{"compound": "reaction Ni(iPr-amd)2* → Ni(iPr-amd)* + iPr-amd* on Ni/Si-terminated NiSi(111) precovered with 2.6 H per nm²", "system": "1.54 nm² cell, iPr-amd: N,N'-diisopropylacetamidinate", "method": "harmonic transition-state theory on optB88-vdW//rev-vdW-DF2", "remark": "the same calculation in rev-vdW-DF2 missed its lab check on clean surfaces' barriers; the layer rearranges into a higher form than its reference, and a lower one may exist; may be too fast, as any rise to the separated fragments isn't counted", "log₁₀ of the forward rate constant kf (s⁻¹) at 200 °C": 11.8, "log₁₀ of the forward rate constant kf (s⁻¹) at 300 °C": 11.9, "log₁₀ of the forward rate constant kf (s⁻¹) at 400 °C": 12.0, "log10 of the reactive uptake coefficient at 300 °C, excluding site blocking by the layer": 0.0}
{"compound": "reaction NiCp(NO)* → Ni(Cp)* + NO* on Al-terminated Ni2Al3(10-11)", "method": "harmonic transition-state theory on optB88-vdW//rev-vdW-DF2", "remark": "the same calculation in rev-vdW-DF2 missed its lab check on barriers; it probably has a faster way to split; only an estimate, as no saddle converged; further bonds break past the saddle", "log₁₀ of the forward rate constant kf (s⁻¹) at 200 °C": 9.0, "log₁₀ of the forward rate constant kf (s⁻¹) at 300 °C": 9.7, "log₁₀ of the forward rate constant kf (s⁻¹) at 400 °C": 10.1, "log₁₀(k_−1/s⁻¹), reverse step, per site with θ = 1 for each reacting adsorbate, T = 300 °C": -10.8, "log10 of the reaction probability per incident gas molecule at 300 °C": 0.0}
{"compound": "surface reaction cyclo[CH(SiI2)CHCHCHCH]* → cyclo[CH(SiI)CHCHCHCH]* + I* over the Si-terminated (210) facet of HfSi (axes b < c < a)", "method": "harmonic transition-state theory on optB88-vdW//rev-vdW-DF2", "remark": "the same calculation in rev-vdW-DF2 missed its lab check on barriers", "log₁₀ of the forward rate constant kf (s⁻¹) at 200 °C": 12.3, "log₁₀ of the forward rate constant kf (s⁻¹) at 300 °C": 12.3, "log₁₀ of the forward rate constant kf (s⁻¹) at 400 °C": 12.4, "log₁₀(k_−1/s⁻¹), reverse step, per site with θ = 1 for each reacting adsorbate, T = 300 °C": 10.9}
{"compound": "reaction W(C6H6)* + O* → W(cyclo[CCHCHCHCHCH])* + OH* on W(110)", "method": "harmonic transition-state theory on optB88-vdW//rev-vdW-DF2", "remark": "the same calculation in rev-vdW-DF2 missed its lab check on barriers; an adsorbate's ring lies on the surface, and has nearly left its metal; the barrier may be far too high, as the path may not begin at the reactant's lowest pose", "log10 of the forward rate constant in site⁻¹ s⁻¹ at 200 °C and unit coverages": -6.1, "log10 of the forward rate constant in site⁻¹ s⁻¹ at 300 °C and unit coverages": -2.7, "log10 of the forward rate constant in site⁻¹ s⁻¹ at 400 °C and unit coverages": -0.2, "log₁₀(k_−1/s⁻¹), reverse step, per site with θ = 1 for each reacting adsorbate, T = 300 °C": 3.8}
{"compound": "reaction AlH(EtCp)* → Al(EtCp)* + H* on Al-terminated NiAl(100)", "method": "harmonic transition-state theory on rev-vdW-DF2", "remark": "this method missed its lab check on barriers; an adsorbate's ring lies on the surface, and has nearly left its metal", "log₁₀ of the forward rate constant kf (s⁻¹) at 200 °C": 7.2, "log₁₀ of the forward rate constant kf (s⁻¹) at 300 °C": 8.3, "log₁₀ of the forward rate constant kf (s⁻¹) at 400 °C": 9.1, "log₁₀(k_−1/s⁻¹), reverse step, per site with θ = 1 for each reacting adsorbate, T = 300 °C": 8.1}
{"compound": "splitting of surface-bound SiH3N(CH3)2 into adsorbed SiH2N(CH3)2 and one hydrogen adatom on the silicon-terminated (10-12) face of TaSi2 precovered with 7.9 chlorine atoms per square nanometer", "system": "1.53 nm² cell", "method": "harmonic transition-state theory on RPBE//rev-vdW-DF2", "remark": "the surface itself rearranges; the layer rearranges into a higher form than its reference, and a lower one may exist; an adsorbed state may be short-lived; it may split as it lands; the layer has a lower arrangement that the search missed; may include a further rebuilding of the surface; may be too fast, as any rise to the separated fragments isn't counted; the reactant is unbound in this method, so this means little", "log₁₀ of the forward rate constant kf (s⁻¹) at 200 °C": 11.5, "log₁₀ of the forward rate constant kf (s⁻¹) at 300 °C": 11.9, "log₁₀ of the forward rate constant kf (s⁻¹) at 400 °C": 12.1}
{"compound": "dissociation of adsorbed CH2OH into adsorbed CH2 and OH on the (101) surface of θ-CuAl2, Al/Cu-terminated", "method": "harmonic transition-state theory on rev-vdW-DF2", "remark": "this method missed its lab check on barriers", "log₁₀ of the forward rate constant kf (s⁻¹) at 200 °C": 7.6, "log₁₀ of the forward rate constant kf (s⁻¹) at 300 °C": 8.7, "log₁₀ of the forward rate constant kf (s⁻¹) at 400 °C": 9.5, "log₁₀(k_−1/s⁻¹), reverse step, per site with θ = 1 for each reacting adsorbate, T = 300 °C": -2.0}
{"compound": "reaction Rh(C2H4)2(Cp)* → Rh(cyclo[CCHCHCHCH])(C2H4)2* + H* on Rh(211) precovered with 7.9 O per nm²", "system": "1.78 nm² cell", "method": "harmonic transition-state theory on optB88-vdW//rev-vdW-DF2", "remark": "the same calculation in rev-vdW-DF2 missed its lab check on clean surfaces' barriers; the layer rearranges into a higher form than its reference, and a lower one may exist; an adsorbate's ring lies on the surface, and has nearly left its metal; an adsorbed state may be short-lived; the barrier may be too high, as the path starts above the reactants' lowest state; may be too fast, as any rise to the separated fragments isn't counted", "log₁₀ of the forward rate constant kf (s⁻¹) at 200 °C": 2.6, "log₁₀ of the forward rate constant kf (s⁻¹) at 300 °C": 4.5, "log₁₀ of the forward rate constant kf (s⁻¹) at 400 °C": 5.8}
{"compound": "CO dissociation to C* + O* on Co/Si-terminated CoSi(100) at 3.4 CO nm⁻² precoverage", "system": "1.17 nm² cell", "method": "harmonic transition-state theory on r2SCAN+rVV10//rev-vdW-DF2", "remark": "the same calculation in rev-vdW-DF2 missed its lab check on clean surfaces' barriers; the energy of spin polarization is rev-vdW-DF2's; the slab's lower magnetic state isn't used", "log₁₀ of the forward rate constant kf (s⁻¹) at 200 °C": -16.9, "log₁₀ of the forward rate constant kf (s⁻¹) at 300 °C": -11.9, "log₁₀ of the forward rate constant kf (s⁻¹) at 400 °C": -8.3, "log10 of the reactive uptake coefficient at 300 °C, excluding site blocking by the layer": -8.2}
{"compound": "reaction Ti(CH3)Cl3* → TiCl3* + CH3* on Si-terminated C54-TiSi2(111) precovered with 3.7 N(CH3)2 per nm²", "system": "1.36 nm² cell", "method": "harmonic transition-state theory on RPBE//rev-vdW-DF2", "remark": "the barrier may be far too high, as the path may not begin at the reactant's lowest pose; may be too fast, as any rise to the separated fragments isn't counted", "log₁₀ of the forward rate constant kf (s⁻¹) at 200 °C": 0.7, "log₁₀ of the forward rate constant kf (s⁻¹) at 300 °C": 2.7, "log₁₀ of the forward rate constant kf (s⁻¹) at 400 °C": 4.0}
{"compound": "surface reaction N2H4(ads) → 2 NH2(ads) on Ru(10-15) with 1.8 preadsorbed Cp ligands per nm²", "system": "1.69 nm² cell", "method": "harmonic transition-state theory on r2SCAN+rVV10//rev-vdW-DF2", "remark": "the same calculation in rev-vdW-DF2 missed its lab check on clean surfaces' barriers", "log₁₀ of the forward rate constant kf (s⁻¹) at 200 °C": 10.6, "log₁₀ of the forward rate constant kf (s⁻¹) at 300 °C": 11.1, "log₁₀ of the forward rate constant kf (s⁻¹) at 400 °C": 11.5, "log₁₀(k_−1/s⁻¹), reverse step, per site with θ = 1 for each reacting adsorbate, T = 300 °C": -11.8}
{"compound": "reaction AlH2(EtCp)* → AlH(EtCp)* + H* on Al/Ru-terminated RuAl(110)", "method": "harmonic transition-state theory on RPBE//rev-vdW-DF2", "remark": "an adsorbate's ring lies on the surface, and has nearly left its metal", "log₁₀ of the forward rate constant kf (s⁻¹) at 200 °C": 12.2, "log₁₀ of the forward rate constant kf (s⁻¹) at 300 °C": 12.4, "log₁₀ of the forward rate constant kf (s⁻¹) at 400 °C": 12.5}
{"compound": "H2O* + O* → 2 OH* on the Si/Ti-terminated Ti5Si3(0001) surface", "method": "harmonic transition-state theory on rev-vdW-DF2", "remark": "this method missed its lab check on barriers; the program warned about an electronic state; an adsorbed atom has sunk below the surface; the barrier may be too low, as DFT didn't follow the whole path", "log10 of the forward rate constant in site⁻¹ s⁻¹ at 200 °C and unit coverages": 3.5, "log10 of the forward rate constant in site⁻¹ s⁻¹ at 300 °C and unit coverages": 5.0, "log10 of the forward rate constant in site⁻¹ s⁻¹ at 400 °C and unit coverages": 6.0}
{"compound": "the reaction SiH3N(CH3)2* → N(CH3)2* + SiH3* on Si-terminated tetragonal MoSi2(112) precovered with 16.9 Si per nm²", "system": "1.24 nm² cell", "method": "harmonic transition-state theory on r2SCAN+rVV10//rev-vdW-DF2", "remark": "the same calculation in rev-vdW-DF2 missed its lab check on clean surfaces' barriers; the surface itself rearranges; the layer has a lower arrangement that the search missed; the layer rearranges into a lower form than its reference; may be too fast, as any rise to the separated fragments isn't counted", "log₁₀ of the forward rate constant kf (s⁻¹) at 200 °C": 7.3, "log₁₀ of the forward rate constant kf (s⁻¹) at 300 °C": 8.2, "log₁₀ of the forward rate constant kf (s⁻¹) at 400 °C": 8.7}
{"compound": "Hf(HF)(NH)F* fragmentation step giving Hf(NH)F* + HF* on a HfN(100) slab with an Hf/N mixed termination", "method": "harmonic transition-state theory on rev-vdW-DF2", "remark": "this method missed its lab check on barriers; freeing the products takes more than this barrier; a reactant or product has no intact minimum", "log₁₀ of the forward rate constant kf (s⁻¹) at 200 °C": 9.7, "log₁₀ of the forward rate constant kf (s⁻¹) at 300 °C": 10.3, "log₁₀ of the forward rate constant kf (s⁻¹) at 400 °C": 10.6}
{"compound": "the reaction Ir(C2H4)2(Cp)* → Ir(cyclo[CCHCHCHCH])(C2H4)2* + H* on Ir(111) precovered with 3.7 NH per nm²", "system": "1.61 nm² cell", "method": "harmonic transition-state theory on RPBE//rev-vdW-DF2", "remark": "the layer has a lower arrangement that the search missed; the layer rearranges into a lower form than its reference; the search may have missed a lower arrangement of the layer; may be too fast, as any rise to the separated fragments isn't counted", "log₁₀ of the forward rate constant kf (s⁻¹) at 200 °C": 4.8, "log₁₀ of the forward rate constant kf (s⁻¹) at 300 °C": 6.2, "log₁₀ of the forward rate constant kf (s⁻¹) at 400 °C": 7.1}
{"compound": "elementary step PtCl2(CO)2* → PtCl(CO)2* + Cl* on the Si-precovered (15.8 per nm²) Si-terminated PtSi(011) surface, axes b < a < c", "system": "1.58 nm² cell", "method": "harmonic transition-state theory on optB88-vdW//rev-vdW-DF2", "remark": "the same calculation in rev-vdW-DF2 missed its lab check on clean surfaces' barriers; the surface itself rearranges; an adsorbed state may be short-lived; the barrier may be too high, as the path starts above the reactants' lowest state; the saddle has no imaginary mode on a rigid slab; the search may have missed a lower arrangement of the layer; the saddle is mainly another motion than the bond's breaking; may be too fast, as any rise to the separated fragments isn't counted", "log₁₀ of the forward rate constant kf (s⁻¹) at 200 °C": 9.9, "log₁₀ of the forward rate constant kf (s⁻¹) at 300 °C": 10.5, "log₁₀ of the forward rate constant kf (s⁻¹) at 400 °C": 11.0}
{"compound": "SiBrI* dissociation into SiI* + Br* on ScSi(010) (Sc/Si termination, c < a < b setting)", "method": "harmonic transition-state theory on r2SCAN+rVV10//rev-vdW-DF2", "remark": "the same calculation in rev-vdW-DF2 missed its lab check on barriers; no saddle was found on the path; further bonds break past the saddle", "log₁₀ of the forward rate constant kf (s⁻¹) at 200 °C": 11.1, "log₁₀ of the forward rate constant kf (s⁻¹) at 300 °C": 11.5, "log₁₀ of the forward rate constant kf (s⁻¹) at 400 °C": 11.8, "log₁₀(k_−1/s⁻¹), reverse step, per site with θ = 1 for each reacting adsorbate, T = 300 °C": -4.3}
{"compound": "bond-breaking step HCOOH* → CHOH* + oxygen adatom on molybdenum (321) with a preadsorbed CH2CHCH2 density of 2.7 nm⁻²", "system": "1.11 nm² cell", "method": "harmonic transition-state theory on r2SCAN+rVV10//rev-vdW-DF2", "remark": "the same calculation in rev-vdW-DF2 missed its lab check on clean surfaces' barriers", "log₁₀ of the forward rate constant kf (s⁻¹) at 200 °C": 10.1, "log₁₀ of the forward rate constant kf (s⁻¹) at 300 °C": 10.6, "log₁₀ of the forward rate constant kf (s⁻¹) at 400 °C": 11.0, "log₁₀(k_−1/s⁻¹), reverse step, per site with θ = 1 for each reacting adsorbate, T = 300 °C": 1.9}
{"compound": "reaction Al(CH3)2Cl* → Al(CH3)Cl* + CH3* on Al-terminated Al3Ta(110) precovered with 8.6 CH3 per nm²", "system": "1.4 nm² cell", "method": "harmonic transition-state theory on rev-vdW-DF2", "remark": "this method missed its lab check on clean surfaces' barriers; the layer has a lower arrangement that the search missed; the layer rearranges into a higher form than its reference, and a lower one may exist; may be too fast, as any rise to the separated fragments isn't counted", "log₁₀ of the forward rate constant kf (s⁻¹) at 200 °C": -21.6, "log₁₀ of the forward rate constant kf (s⁻¹) at 300 °C": -16.2, "log₁₀ of the forward rate constant kf (s⁻¹) at 400 °C": -12.4, "log10 of the reactive uptake coefficient at 300 °C, excluding site blocking by the layer": -29.0}
{"compound": "the reaction Co(tmeda)Cl2* + Si(CH3)3* → Co(tmeda)Cl* + SiCl(CH3)3* on Co(0001)", "system": "tmeda: tetramethylethylenediamine", "method": "harmonic transition-state theory on optB88-vdW//rev-vdW-DF2", "remark": "the same calculation in rev-vdW-DF2 missed its lab check on barriers; a bond is so stretched that an adsorbate may be little more than its pieces; the barrier may be far too high, as the path may not begin at the reactant's lowest pose; the path may not begin at the reactant's pose; only an estimate, as no saddle converged", "log10 of the forward rate constant in site⁻¹ s⁻¹ at 200 °C and unit coverages": -5.6, "log10 of the forward rate constant in site⁻¹ s⁻¹ at 300 °C and unit coverages": -2.3, "log10 of the forward rate constant in site⁻¹ s⁻¹ at 400 °C and unit coverages": 0.1}
{"compound": "the reaction Nb(CH3)3Cl2* + Si* → Nb(CH3)3Cl* + SiCl* on Si-terminated NbSi2(10-12) precovered with 13.7 Si per nm²", "system": "1.53 nm² cell", "method": "harmonic transition-state theory on RPBE//rev-vdW-DF2", "remark": "an adsorbed state may be short-lived; a ligand has nearly left the adsorbed molecule; the surface itself rearranges; the layer has a lower arrangement that the search missed; may be too fast, as any rise to the separated fragments isn't counted", "log10 of the forward rate constant in site⁻¹ s⁻¹ at 200 °C and unit coverages": 1.8, "log10 of the forward rate constant in site⁻¹ s⁻¹ at 300 °C and unit coverages": 3.7, "log10 of the forward rate constant in site⁻¹ s⁻¹ at 400 °C and unit coverages": 4.9}
{"compound": "surface step cod* + O* → cyclo[CH2CH2CHCHCH2CHCHCH]* + OH* on Pt(111)", "system": "cod: 1,5-cyclooctadiene", "method": "harmonic transition-state theory on optB88-vdW//rev-vdW-DF2", "remark": "the same calculation in rev-vdW-DF2 missed its lab check on barriers", "log10 of the forward rate constant in site⁻¹ s⁻¹ at 200 °C and unit coverages": 3.6, "log10 of the forward rate constant in site⁻¹ s⁻¹ at 300 °C and unit coverages": 5.2, "log10 of the forward rate constant in site⁻¹ s⁻¹ at 400 °C and unit coverages": 6.4, "log₁₀(k_−1/s⁻¹), reverse step, per site with θ = 1 for each reacting adsorbate, T = 300 °C": 2.9}
{"compound": "elementary step CN* → C* + N* on CoSi2(110) (Co/Si-terminated)", "method": "harmonic transition-state theory on rev-vdW-DF2", "remark": "this method missed its lab check on barriers", "log₁₀ of the forward rate constant kf (s⁻¹) at 200 °C": -1.3, "log₁₀ of the forward rate constant kf (s⁻¹) at 300 °C": 1.1, "log₁₀ of the forward rate constant kf (s⁻¹) at 400 °C": 2.8, "log₁₀(k_−1/s⁻¹), reverse step, per site with θ = 1 for each reacting adsorbate, T = 300 °C": 4.2}